Computed values

crystal; symmetry; method; result
monoclinic manganese iron fluoride (MnFeF5); C2, #5; r2SCAN+U; computed band gap 1.64 eV
tetragonal lithium lead iridium fluoride (LiPbIrF6); I-4, #82; r2SCAN; "density 7.03 g/cm³; energy above competing phases 66 meV/atom; cohesive energy 4.09 eV/atom"